According to B3LYP-D4/C-PCM with no outer waters, [CoCl6]3- (solvent: water) (oct., spin mult. 1) (remark: a closed shell was kept, though an open one is lower) has a zero-point energy of 17.1 kJ/mol, a harmonic wavenumber of the symmetric stretch of the bonds to Co of 254 cm-1 and a coordination number of Co of 6. At the B3LYP-D4/C-PCM with no outer waters level, [CuF4]²⁻(aq) (square planar, doublet) shows a zero-point energy of 15.7 kJ/mol, a harmonic wavenumber of the symmetric stretch of the bonds to Cu of 436 cm-1 and a coordination number of Cu of 4. At the B3LYP-D4/C-PCM with no outer waters level, [MnF6]3- (solvent: water) (octahedral, S = 2) shows a zero-point energy of 24.5 kJ/mol, a harmonic wavenumber of the symmetric stretch of the bonds to Mn of 478 cm-1 and a coordination number of Mn of 6. At the B3LYP-D4/C-PCM with no outer waters level, a molecule of HCN in an aqueous environment (singlet, protonated at C; ligand, in any protonation state: cyanide) shows a zero-point energy of 43.0 kJ/mol. According to B3LYP-D4/C-PCM with no outer waters, [SnF6]²⁻(aq) (oct., spin mult. 1) has a zero-point energy of 27.9 kJ/mol, a harmonic wavenumber of the symmetric stretch of the bonds to Sn of 528 cm-1 and a coordination number of Sn of 6. According to B3LYP-D4/C-PCM with no outer waters, [SnF4]²⁻(aq) (seesaw, S = 0) has a zero-point energy of 12.1 kJ/mol and a coordination number of Sn of 4. At the B3LYP-D4/C-PCM with no outer waters level, the aqueous [PbCl3]⁻ ion (trigonal pyramidal, S = 0) shows a zero-point energy of 4.8 kJ/mol, a harmonic wavenumber of the symmetric stretch of the bonds to Pb of 210 cm-1 and a coordination number of Pb of 3. At the B3LYP-D4/C-PCM with no outer waters level, aqueous [ScF6]³⁻ (octahedral, singlet) shows a zero-point energy of 24.1 kJ/mol, a harmonic wavenumber of the symmetric stretch of the bonds to Sc of 449 cm-1 and a coordination number of Sc of 6.